Calculated properties

Calculations on the lithium beryllium nitride LiBeN (P4/nmm) with HSE06 yield a calculated lowest direct bandgap of 5.34 eV.
With HSE06, we obtain for delafossite AgRhO2 a calculated lowest direct bandgap of 2.46 eV.